DFT results

| Formula | Case | Method | Remark | Result |
|---|---|---|---|---|
| NH₂O⁻-mediated Ge–Si bond scission in the SiGe model cluster GeH₂(SiH₃)-SiH₃ in water | 3 more waters included explicitly, 1 mol dm⁻³ etchant, proceeds directly with no adduct | ωB97M-V/C-PCM//B3LYP-D4 | this method missed its lab check; the change with temperature is unreliable; ωB97M-V's barriers for Ge and SiGe are far above those from measured etch rates | log10 of the Eyring rate per bond in s⁻¹ (80 °C, 1 mol/L of etchant) -5.8 |
| one added water molecule (whole or as two hydroxyls) in amorphous In-Zn oxide (In:Zn = 1:2) | at a site beside a void where it rests at charge 0 as two hydroxyls, with O bonded to Zn at 1.99 Å, Zn at 2.14 Å, In at 2.27 Å, and O bonded to Zn at 2.09 Å, In at 2.17 Å | HISS | a learned potential made the glass; not checked against measurements, and a related check on crystals missed; one site in one model; includes a lasting rearrangement of the glass | energy as two hydroxyls less that as the whole molecule -1.36 eV |
| (101) surface of α-cristobalite SiO₂ with OCH₃ at a coverage of 4.9 nm⁻² | surface O atom (bonded to C and Si; 0.8 Å below the surface's top heavy atom; one of 4 alike) | r2SCAN+rVV10 | - | bond length O-C 1.43 Å; bond length O-Si 1.62 Å |
| β-LuAlB₄ | DFT-r2SCAN optimised structure, c0 < a0 < b0 | r2SCAN + Boltzmann transport with a constant mean free path | this method missed its lab check; the bands' parts of the mean Hall coefficient nearly cancel, so unequal scattering could change even its sign; so anisotropic that a polycrystal's value can lie far from the mean | apparent carrier density from the size of the mean Hall coefficient at 295 K 5.57 ×10²² cm⁻³; Hall mobility at 295 K per nm of mean free path 0.514 cm²/(V s) |